Simulation summary

formula	case	theory	As-Ga distance at the transition state (a bond that the reaction forms) [Å]	H-As distance at the transition state (a bond that the reaction forms) [Å]	As-H distance at the transition state (a bond that the reaction breaks) [Å]	lower bound on the transition state's imaginary frequency [cm-1]
clean GaAs(110) surface under +1.5% in-plane strain	reaction AsH3(g) → AsH2* + H* (dissociative adsorption; AsH2 goes to the Ga atom and H to the As atom) at two bonded surface atoms (bare Ga and bare As), surface supercell of 1.39 nm²	r2SCAN+rVV10	2.48	1.79	1.85	835